DFT results

BiMg2Ag3O6 in C2/m
functional: DFT (LDA)
formation energy: -1.3 eV/atom

CrTa5 in P4/mmm
functional: DFT-HSE06
remark: without LO-TO splitting
highest zone-center phonon frequency: 240 cm-1

ZnSiN2 in P3m1, at 3 gigapascals
functional: r²SCAN0
calculated band gap: 3.2 eV

K4TeSe in P4/mmm
functional: DFT-PBEsol
static dielectric constant: 6

CdTlAs3O6 in R3
functional: MACE-MPA-0 (machine-learned potential)
remark: without LO-TO splitting
highest zone-center phonon frequency: 760 cm-1

AgIrCaBaN in Imma, +1% (001) biaxial strain, out-of-plane dimension fixed
functional: DFT-HSE06
density of states within about 0.2 eV of the Fermi level: 0.375 states/eV per atom
energy relative to the unstrained cell: 3.327 meV/atom
mean in-plane stress, positive in tension: 2.294 GPa

monoclinic NbAlO4
functional: PBE0+SOC
calculated smallest direct gap: 6.127 eV

Al4NP3 in R3m
functional: PET-OMAD-S (machine-learned potential)
shear modulus (Hill average): 41.84 GPa
Young's modulus (Hill average): 109.5 GPa
elastic constant C11: 146.1 GPa
elastic constant C12: 69.09 GPa
elastic constant C13: 57.22 GPa
elastic constant C33: 204.3 GPa

Nb2SrKO6 in P4/mmm
functional: SevenNet-0 (machine-learned potential)
volume: 13 Å³/atom

NbAs in I41md, +2.4% biaxial strain in the (100) plane
functional: PET-MAD-S 1.6 (machine-learned potential)
lowest optical phonon at the zone centre (negative if imaginary): 136.1 cm⁻¹

SnTaHf2 in Ama2
functional: DFT-PBEsol
bulk modulus: 137 GPa

Al4O4I3Br in Cm
functional: BEEF-vdW
calculated smallest direct gap: 1.785 eV

AlCu2Sc3 in P4/mmm, in the unit cell of Ti3Cu2Al
functional: rSCAN
density of states within about 0.2 eV of the Fermi level: 0.832 states/eV per atom

ZrTa3N4 in P-6m2, in the unit cell of Ta3NbN4
functional: r²SCAN-L
density of states within about 0.2 eV of the Fermi level: 0.269 states/eV per atom

Al4GaAs3Sb2 in R3m
functional: rMGGAC
calculated smallest direct gap: 1.697 eV

ZnN6 in P2_1/c, -1.5% strain applied along the [010] axis
functional: HSE06+D3(BJ)
calculated smallest direct gap: 5.403 eV